Simulation summary

r²SCAN run on amorphous In-Ga oxide (In:Ga = 2:1), O atom (bonded to 2 In and 2 Ga at 1.90 to 2.22 Å), defect-free, quenched sample 8 (remark: such values missed their lab check; a learned potential made the glass) finished: ¹⁷O C_Q = 2.50 MHz, asymmetry parameter of the nuclear quadrupole interaction = 0.83
r²SCAN run on amorphous oxide with a metal composition of In:Ga:Zn = 10:1:1, O atom (bonded to 3 In and 1 Zn at 2.01 to 2.34 Å), quenched, defect-free, sample ID 5 (remark: such values missed their lab check; a learned potential made the glass) finished: ¹⁷O C_Q = 2.63 MHz, asymmetry parameter of the nuclear quadrupole interaction = 0.49
HSE06 on r2SCAN geometries run on amorphous In-Ga-O with In:Ga = 1:2, O atom (bonded to 1 In and 2 Ga at 1.86 to 2.32 Å), quenched, defect-free, sample ID 6 (remark: such values missed their lab check; a learned potential made the glass) finished: ¹⁷O C_Q = -4.81 MHz
r²SCAN run on amorphous oxide with a metal composition of In:Ga:Zn = 2:1:3, O atom (of a hydroxyl; neighbours Zn at 2.07 Å (which has 4 O), In at 2.18 Å (6 O), In at 2.38 Å (5 O); H at 0.972 Å; 0.97 Å from the defect) at interstitial H (charge -1; as a hydroxyl; nearest metals Zn at 2.5 Å, In at 2.5 Å, Zn at 2.5 Å, Zn at 2.6 Å and In at 2.7 Å) (remark: such values missed their lab check; a learned potential made the glass; it may ionize in a larger cell; metals trap two of the electrons, and in HSE06 such forms are almost never as stable as charge +1) finished: ¹⁷O C_Q = -6.00 MHz, asymmetry parameter of the nuclear quadrupole interaction = 0.24
r²SCAN run on amorphous In-Zn-O with In:Zn = 2:1, O atom (bonded to 3 In and 1 Zn; 3.42 Å from the defect) at interstitial H (charge +1; as a hydroxyl; nearest metals Zn at 2.5 Å, In at 2.6 Å, In at 2.7 Å, In at 3.1 Å and Zn at 3.1 Å) (remark: such values missed their lab check; a learned potential made the glass; includes a lasting rearrangement of the glass) finished: ¹⁷O C_Q = -2.71 MHz, asymmetry parameter of the nuclear quadrupole interaction = 0.63
r²SCAN run on amorphous oxide with a metal composition of In:Ga:Zn = 1:2:1, O atom (bonded to 1 In and 2 Ga; 3.00 Å from the defect) at an O vacancy (charge 0; the missing O was bonded to 1 In and 2 Ga; nearest metals Ga at 1.5 Å, Ga at 1.6 Å, In at 2.3 Å, Zn at 2.9 Å and Zn at 2.9 Å) (remark: such values missed their lab check; a learned potential made the glass) finished: ¹⁷O C_Q = 5.51 MHz, asymmetry parameter of the nuclear quadrupole interaction = 0.54
HSE06 on r2SCAN geometries run on amorphous In-Zn-O with In:Zn = 5:1, O atom (bonded to 2 In and 2 Zn; 3.59 Å from the defect) at an O vacancy (charge 0; the missing O was bonded to 2 In and 1 Zn; nearest metals In at 1.2 Å, In at 2.1 Å, Zn at 2.2 Å, Zn at 3.1 Å and In at 3.4 Å) (remark: such values missed their lab check; a learned potential made the glass) finished: ¹⁷O C_Q = 2.68 MHz
r²SCAN run on amorphous In-Zn-O with In:Zn = 1:2, O atom (bonded to 1 In and 3 Zn at 1.95 to 2.12 Å), quenched, defect-free, sample ID 3 (remark: such values missed their lab check; a learned potential made the glass) finished: ¹⁷O C_Q = -2.17 MHz, asymmetry parameter of the nuclear quadrupole interaction = 0.52
r²SCAN run on amorphous In-Ga-O with In:Ga = 1:1, O atom (bonded to 2 In and 1 Ga; to 3 In and 1 Ga without the defect; 3.85 Å from the defect) at interstitial H (charge -1; as H on metal; nearest metals Ga at 1.6 Å, In at 2.0 Å, Ga at 2.7 Å, In at 2.7 Å and Ga at 3.3 Å) (remark: such values missed their lab check; a learned potential made the glass; usually not the lowest form at this charge) finished: ¹⁷O C_Q = 4.63 MHz, asymmetry parameter of the nuclear quadrupole interaction = 0.14
LAK on r2SCAN geometries run on amorphous oxide with a metal composition of In:Ga:Zn = 1:4:1, O atom (bonded to 3 Ga; 2.89 Å from the defect) at an O vacancy (charge +2; the missing O was bonded to 3 Ga; nearest metals Ga at 2.4 Å, Ga at 2.8 Å, Ga at 2.9 Å, Ga at 3.2 Å and Ga at 3.3 Å) (remark: such values missed their lab check; a learned potential made the glass; includes a lasting rearrangement of the glass) finished: ¹⁷O C_Q = 4.56 MHz
r²SCAN run on amorphous In-Ga-Zn oxide (In:Ga:Zn = 1:3:2), O atom (bonded to 1 In and 2 Ga at 1.86 to 2.21 Å), defect-free, quenched sample 8 (remark: such values missed their lab check; a learned potential made the glass) finished: ¹⁷O C_Q = 3.82 MHz, asymmetry parameter of the nuclear quadrupole interaction = 0.29
r²SCAN run on amorphous oxide with a metal composition of In:Ga:Zn = 2:3:1, O atom (bonded to 3 Ga; 3.55 Å from the defect) at an O vacancy holding one H (charge -1; as H on metal; the missing O was bonded to 1 In, 1 Ga and 1 Zn; nearest metals In at 1.8 Å, Zn at 2.1 Å, Ga at 2.3 Å, In at 3.2 Å and In at 3.3 Å) (remark: such values missed their lab check; a learned potential made the glass; it may ionize in a larger cell; metals trap two of the electrons, and in HSE06 such forms are almost never as stable as charge +1; includes a lasting rearrangement of the glass) finished: ¹⁷O C_Q = 5.80 MHz, asymmetry parameter of the nuclear quadrupole interaction = 0.20
HSE06 on r2SCAN geometries run on amorphous In-Ga-O with In:Ga = 3:1, O atom (bonded to 4 In; 2.91 Å from the defect) at interstitial H (charge -1; as H on metal; nearest metals In at 1.8 Å, In at 1.9 Å, Ga at 2.8 Å, In at 3.1 Å and In at 3.4 Å) (remark: such values missed their lab check; a learned potential made the glass; usually not the lowest form at this charge) finished: ¹⁷O C_Q = 2.67 MHz
HSE06 on r2SCAN geometries run on Ga2O3 (amorphous), O atom (bonded to 3 Ga; to 4 Ga without the defect; 3.39 Å from the defect) at an O vacancy (charge 0; the missing O was bonded to 2 Ga; nearest metals Ga at 1.4 Å, Ga at 1.6 Å, Ga at 2.7 Å, Ga at 3.6 Å and Ga at 3.6 Å) (remark: such values missed their lab check; a learned potential made the glass) finished: ¹⁷O C_Q = 4.74 MHz
HSE06 on r2SCAN geometries run on amorphous Ga-Zn oxide (Ga:Zn = 1:5), O atom (neighbours Ga at 1.81 Å (which has 4 O), Zn at 1.95 Å (4 O), Zn at 1.95 Å (4 O); 3.22 Å from the defect) at an O vacancy (charge 0; the missing O was bonded to 1 Ga and 3 Zn; nearest metals Zn at 1.4 Å, Zn at 1.8 Å, Zn at 1.9 Å, Ga at 3.0 Å and Zn at 3.4 Å) (remark: such values missed their lab check; a learned potential made the glass; includes a lasting rearrangement of the glass; the sign means little, as η is near 1) finished: ¹⁷O C_Q = 5.60 MHz, asymmetry parameter of the nuclear quadrupole interaction = 0.96
HSE06 on r2SCAN geometries run on amorphous oxide with a metal composition of In:Ga:Zn = 3:1:2, O atom (bonded to 4 In; 2.52 Å from the defect) at an O vacancy holding one H (charge -1; as H on metal; the missing O was bonded to 3 In and 1 Ga; nearest metals In at 2.0 Å, Ga at 2.1 Å, In at 2.2 Å, In at 2.2 Å and Zn at 3.3 Å) (remark: such values missed their lab check; a learned potential made the glass; it may ionize in a larger cell; metals trap two of the electrons, and in HSE06 such forms are almost never as stable as charge +1) finished: ¹⁷O C_Q = 4.83 MHz
HSE06 on r2SCAN geometries run on amorphous oxide with a metal composition of In:Ga:Zn = 1:1:4, O atom (bonded to 1 In and 2 Zn at 1.92 to 2.07 Å), quenched, defect-free, sample ID 6 (remark: such values missed their lab check; a learned potential made the glass; the sign means little, as η is near 1) finished: ¹⁷O C_Q = -3.07 MHz
HSE06 on r2SCAN geometries run on amorphous oxide with a metal composition of In:Ga:Zn = 4:1:1, O atom (bonded to 3 In and 1 Zn at 1.99 to 2.34 Å), quenched, defect-free, sample ID 6 (remark: such values missed their lab check; a learned potential made the glass) finished: ¹⁷O C_Q = 2.64 MHz
LAK on r2SCAN geometries run on amorphous In-Ga-O with In:Ga = 1:5, O atom (bonded to 1 In and 2 Ga; 3.30 Å from the defect) at interstitial H (charge +1; as a hydroxyl; nearest metals Ga at 2.4 Å, In at 2.6 Å, Ga at 2.7 Å, Ga at 2.9 Å and Ga at 3.0 Å) (remark: such values missed their lab check; a learned potential made the glass) finished: ¹⁷O C_Q = 6.05 MHz
r²SCAN run on amorphous Ga-Zn-O with Ga:Zn = 1:1, O atom (bonded to 2 Ga and 1 Zn; 3.48 Å from the defect) at interstitial H (charge -1; as a hydroxyl; nearest metals Ga at 2.3 Å, Zn at 2.4 Å, Zn at 2.6 Å, Zn at 2.7 Å and Zn at 2.9 Å) (remark: such values missed their lab check; a learned potential made the glass; metals trap two of the electrons) finished: ¹⁷O C_Q = 5.15 MHz, asymmetry parameter of the nuclear quadrupole interaction = 0.50
HSE06 on r2SCAN geometries run on amorphous oxide with a metal composition of In:Ga:Zn = 1:1:2, O atom (neighbours Ga at 1.83 Å (which has 4 O), Zn at 1.89 Å (3 O), In at 2.11 Å (5 O); 3.67 Å from the defect) at an O vacancy (charge +2; the missing O was bonded to 1 In and 2 Zn; nearest metals Zn at 2.0 Å, Zn at 2.4 Å, In at 2.7 Å, Ga at 3.1 Å and Ga at 3.5 Å) (remark: such values missed their lab check; a learned potential made the glass) finished: ¹⁷O C_Q = 5.61 MHz, asymmetry parameter of the nuclear quadrupole interaction = 0.39
HSE06 on r2SCAN geometries run on amorphous Ga-Zn-O with Ga:Zn = 1:2, O atom (bonded to 1 Ga and 3 Zn; 3.79 Å from the defect) at interstitial H (charge -1; as a hydroxyl; nearest metals Zn at 2.3 Å, Zn at 2.4 Å, Zn at 2.6 Å, Zn at 2.7 Å and Ga at 3.0 Å) (remark: such values missed their lab check; a learned potential made the glass; metals trap two of the electrons, and in HSE06 such forms are almost never as stable as charge +1; includes a lasting rearrangement of the glass) finished: ¹⁷O C_Q = 1.97 MHz
LAK on r2SCAN geometries run on amorphous In-Zn-O with In:Zn = 1:3, O atom (bonded to 1 In and 3 Zn; 2.73 Å from the defect) at two interstitial H from a split H2 (charge 0; as one H on metal and a hydroxyl; the metals nearest to either H are Zn at 1.6 Å, Zn at 1.7 Å, Zn at 2.5 Å, Zn at 2.5 Å and In at 2.7 Å) (remark: such values missed their lab check; a learned potential made the glass; includes a lasting rearrangement of the glass) finished: ¹⁷O C_Q = -1.01 MHz
LAK on r2SCAN geometries run on amorphous In-Ga-Zn oxide (In:Ga:Zn = 3:2:1), O atom (bonded to 3 In and 1 Zn; 3.35 Å from the defect) at interstitial H (charge -1; as H on metal; nearest metals Zn at 1.6 Å, In at 1.9 Å, In at 2.8 Å, Ga at 3.1 Å and In at 3.4 Å) (remark: such values missed their lab check; a learned potential made the glass; usually not the lowest form at this charge; includes a lasting rearrangement of the glass; the sign means little, as η is near 1) finished: ¹⁷O C_Q = 3.61 MHz